First-principles data

Ir2B3 (C2/m, #12), +0.75% [001] uniaxial strain by r2SCAN => lattice constant a 10.42 angstrom, lattice parameter b 3.152 angstrom, lattice parameter c 6.188 angstrom, density 13.63 g/cm³, ⟨d_NN⟩ 2.008 angstrom, shortest B–neighbor distance in the first coordination shell 1.805 angstrom
YSc2In2N5 (R-3m) by PBEsol => lattice constant a 3.293 angstrom, lattice parameter c 39.29 angstrom, density 6.460 g/cm³, ⟨d_NN⟩ 2.296 angstrom
layered LiCoO2 by PBEsol => lattice constant a 2.815 angstrom, lattice parameter c 13.80 angstrom, density 5.148 g/cm³, ⟨d_NN⟩ 1.951 angstrom, shortest distance between cobalt and a neighbouring atom 1.908 angstrom; vs expt.: a = 2.817, c = 14.058 Å (HT, alpha-NaFeO2 type), density = 5.1 g/cm³ (layered, theoretical density)
NbW2MoSe8 (Imm2, #44), at p = 1.5 GPa by PBE+D3(BJ) => lattice constant a 3.299 angstrom, lattice parameter b 24.84 angstrom, lattice parameter c 5.718 angstrom, density 8.423 g/cm³, ⟨d_NN⟩ 2.536 angstrom, shortest Nb–neighbor distance in the first coordination shell 2.557 angstrom